Calculations on O at an interstitial site adjacent to N on a lattice site in diamond cubic Si (charge +1, Cs symmetry) with HSE06 at r2SCAN's lattice yield a mean O–Si distance over 2 neighbors of the defect O atom in a 64-site cell with one k-point of 1.623 Å and a mean N–Si distance over 2 neighbors of the defect N atom in a 64-site cell with one k-point of 1.946 Å.

With HSE06 at r2SCAN's lattice, we obtain for a missing N atom adjacent to O on the N site in beta-Si3N4 (charge 0, C1 but nearly Cs symmetry) a mean O–Si distance (defect O to 2 Si neighbours) of 1.653 Å.

With RPBE at r2SCAN's lattice, we obtain for O at an interstitial site adjacent to a Si antisite on the C site in 4H-SiC (4H polytype, charge 0, C1 symmetry) (remark: the structure changed as it relaxed) a mean O–Si distance (defect O to 2 Si neighbours) of 1.620 Å and a 2nd-shortest Si-O bond distance at the defect site of 1.636 Å.